Computed values

compound; space group; method; result
Rh3Cu; C2/m; r2SCAN; "Cu-site Vzz -0.76 ×10²¹ V/m²; (Vxx − Vyy)/Vzz at the Cu site 0.49; magnitude of e²qQ/h at the Cu site 4.03 MHz; frequency of the uppermost Cu NQR line 2.10 MHz"
Ra2UF8; C2/m; HSE06; calculated energy gap 3.61 eV
Bi3 P1 Zr5; P63/mcm, no. 193; r2SCAN; "imaginary part of the interband dielectric function at 0.5 eV 57; imaginary part of the interband dielectric function at 0.75 eV 40; imaginary part of the interband dielectric function at 1 eV 35; imaginary part of the interband dielectric function at 1.25 eV 38; imaginary part of the interband dielectric function at 1.5 eV 31; imaginary part of the interband dielectric function at 2 eV 21"
ordered CaZr0.25Ti0.75SiO5; P-1, no. 2; r2SCAN; conduction-band effective mass 2.20 m_e
TiTaCrMn; F-43m; r2SCAN; g(EF) 0.90 per eV per atom
Cr1 Mn1 Nb1 Ti1; F-43m, no. 216; r2SCAN; g(EF) 0.94 per eV per atom
CuB2O4 (copper(II) metaborate); I-42d, no. 122; r2SCAN; "valence-band effective DOS at 300 K 1.1e+20 per cm³; splitting between the top valence band and the next same-spin band 0.09 eV; separation of the valence-band edges of the two spin channels 0.34 eV"
Ge1 Se3 V1; P21/m, no. 11; r2SCAN+rVV10; incompressibility 40 GPa
Ga8 Sn1 Zn6; R-3, no. 148; r2SCAN; g(EF) 0.29 per eV per atom
C4H12O14P2Zn; P-1; r2SCAN+rVV10 shifted to the HSE06 gap; "long-wavelength refractive index 1.56; optical dielectric constant 2.43; n at 589 nm 1.57; birefringence in the long-wavelength limit 0.098; birefringence at a wavelength of 589 nm 0.102; Abbe number 77"
SnH2I2; C2/m; r2SCAN+rVV10; atomic volume 32.1 Å³/atom
Cu3(PO4)2 (copper(II) orthophosphate); P-3m1, no. 164; r2SCAN; "mh (∥ ab) 2.0 m_e; hole effective mass along c 12 m_e"
In7 Sc3; C2/m, no. 12; r2SCAN; "average net Bader charge per Sc atom 1.36 e; average net Bader charge per In atom -0.58 e"
Cs3 Te3 Ti1; C2/m, no. 12; HSE06; "calculated direct band gap 1.87 eV; bandgap calculated with spin–orbit coupling (SOC) 1.87 eV"
LiTa3O8; C2/c; r2SCAN; "band gap pressure coefficient 8.5 meV/GPa; calculated change in band gap per unit volumetric strain -1.01 eV; calculated direct band gap deformation potential ∂Eg,dir/∂ln V -1.05 eV; bulk modulus (K) 119 GPa"
O3 P1 Rb2; C2/m, no. 12; r2SCAN shifted to the HSE06 gap; "absorption threshold for vertical transitions at α = 1 μm⁻¹ 5.70 eV; calculated offset of the absorption onset above the band gap 0.30 eV; absorption threshold for vertical transitions at α = 10 μm⁻¹ 7.32 eV; optical absorption coefficient for vertical transitions at a wavelength of 589 nm 0.00 per μm; ideal PCE at 0.5 μm absorber thickness (direct transitions only) 0.0 %"